Within LAK on r2SCAN geometries, an O atom (bonded to 3 In and 1 Zn; 3.70 Å from the defect) at an O vacancy (charge 0; the missing O was bonded to 2 In and 2 Zn; nearest metals In at 1.5 Å, In at 2.0 Å, Zn at 2.5 Å, Zn at 2.9 Å and Zn at 3.0 Å) in amorphous oxide of In and Zn in the atomic ratio 1:3 (remark: such values missed their lab check; a learned potential made the glass; includes a lasting rearrangement of the glass) is found to have a C_Q (e²qQ/h) of ¹⁷O of 3.94 MHz.